DFT results

| Formula | Case | Functional | Remark | ¹⁷O quadrupolar coupling constant C_Q [MHz] |
|---|---|---|---|---|
| amorphous InGaZnO4 | O atom (bonded to 2 In and 1 Ga; 2.77 Å from the defect) at an O vacancy holding one H (charge +1; as H on metal; the missing O was bonded to 3 In; nearest metals In at 2.0 Å, In at 2.1 Å, In at 2.3 Å, Zn at 3.1 Å and In at 3.1 Å) | HSE06 on r2SCAN geometries | such values missed their lab check; a learned potential made the glass | 5.12 |